Calculations on In3B2AsSb4 [R3m, rhombohedral] with r²SCAN yield a volume of 26.8 Å³/atom.
With PBEsol, we obtain for half-Heusler IrTaGe (+2.4% (110) biaxial strain) a volume of 18.1 Å³/atom.
Calculations on ZrSeTe [P-3m1] with LDA yield a lowest optical phonon at the zone centre (negative if imaginary) of 26.05 cm⁻¹.
With r²SCAN, we obtain for YTlSnI6 [P312] (remark: without LO-TO splitting) a top optical phonon of 159 cm-1.